Computed values

According to Eliashberg theory (on r2SCAN's linear response, with PBEsol's spin-orbit correction), MgAgSn intermetallic (space group F-43m) (spin-orbit: if heavy) has an isotropic Migdal–Eliashberg critical temperature of 0.0 K, an anisotropic Eliashberg Tc (r2SCAN, with any spin-orbit correction) of 0.0 K, a dimensionless e-ph coupling constant of 0.33, an α²F-weighted log-average phonon energy from r2SCAN, including any correction for SOC of 12.0 meV, a Sommerfeld coefficient γ (r2SCAN, SOC-corrected where applicable) of 3.21 mJ/(mol K²) and an electron–phonon coupling constant times mean square phonon energy (r2SCAN, including any spin–orbit correction) of 80 meV².

At the isotropic Eliashberg theory in PBEsol level, Rb₃Ag intermetallic (space group P2₁/m) shows an isotropic Migdal–Eliashberg critical temperature of 0.0 K.

According to Eliashberg theory (on r2SCAN's linear response, with PBEsol's spin-orbit correction), iridium platinum germanide (Ir₃PtGe₄) (space group Pm) (spin-orbit: if heavy) has an isotropic Migdal–Eliashberg critical temperature of 0.3 K, an anisotropic Eliashberg Tc (r2SCAN, with any spin-orbit correction) of 0.6 K, a dimensionless e-ph coupling constant of 0.43, an α²F-weighted log-average phonon energy from r2SCAN, including any correction for SOC of 10.9 meV, a Sommerfeld coefficient γ (r2SCAN, SOC-corrected where applicable) of 8.06 mJ/(mol K²) and an intrinsic London penetration depth from r²SCAN, with any correction for spin-orbit coupling of 63 nm.

At the isotropic Eliashberg theory in r2SCAN level, Sc₄O₃N (space group Pm-3m) shows an isotropic Migdal–Eliashberg critical temperature of 4.6 K.

Experiment gives Zr3Sn (A15, Pm-3n) a superconducting temperature of 0.92 K (rapidly quenched; highest reported, composition may deviate from 3:1). At the isotropic Eliashberg theory in r2SCAN level, Zr₃Sn intermetallic (space group Pm-3m) shows an isotropic Migdal–Eliashberg critical temperature of 6.8 K.

According to isotropic Eliashberg theory in PBEsol, technetium silicide (Tc₅Si₃) (space group I4/mcm) has an isotropic Migdal–Eliashberg critical temperature of 11.7 K.

According to Eliashberg theory (on r2SCAN's linear response, with PBEsol's spin-orbit correction), hafnium titanium nitride (HfTi₂N₃) (space group Immm) (spin-orbit: if heavy) has an isotropic Migdal–Eliashberg critical temperature of 11.5 K, an anisotropic Eliashberg Tc (r2SCAN, with any spin-orbit correction) of 12.1 K, a dimensionless e-ph coupling constant of 0.82, an α²F-weighted log-average phonon energy from r2SCAN, including any correction for SOC of 26.5 meV, a Sommerfeld coefficient γ (r2SCAN, SOC-corrected where applicable) of 10.20 mJ/(mol K²) and an intrinsic London penetration depth from r²SCAN, with any correction for spin-orbit coupling of 38 nm.

According to isotropic Eliashberg theory in r2SCAN, CaNb2CN2 (space group R-3m) has an isotropic Migdal–Eliashberg critical temperature of 0.0 K.

When La3InO (Pm-3m) is measured, the superconducting temperature is 10 K (perovskite). At the isotropic Eliashberg theory in r2SCAN level, antiperovskite La₃InO (space group Pm-3m) (spin-orbit: if heavy) shows an isotropic Migdal–Eliashberg critical temperature of 0.0 K.

According to isotropic Eliashberg theory in PBEsol, magnesium titanium boride (Mg₂TiB₆) (space group P6/mmm) has an isotropic Migdal–Eliashberg critical temperature of 0.6 K.

At the Eliashberg theory (on r2SCAN's linear response, with PBEsol's spin-orbit correction) level, HfNb4Mo (space group Pmma) (spin-orbit: if heavy) shows an isotropic Migdal–Eliashberg critical temperature of 11.7 K, an anisotropic Eliashberg Tc (r2SCAN, with any spin-orbit correction) of 12.0 K, a dimensionless e-ph coupling constant of 1.15, an α²F-weighted log-average phonon energy from r2SCAN, including any correction for SOC of 12.8 meV, a Sommerfeld coefficient γ (r2SCAN, SOC-corrected where applicable) of 37.50 mJ/(mol K²) and an intrinsic London penetration depth from r²SCAN, with any correction for spin-orbit coupling of 52 nm.

In experiments on MgB2 (P6/mmm), the superconducting temperature is 39 K (natural boron isotope mixture). At the isotropic Eliashberg theory in r2SCAN level, AlB2-type magnesium diboride (space group P6/mmm) (spin-orbit: if heavy) shows an isotropic Migdal–Eliashberg critical temperature of 15.3 K.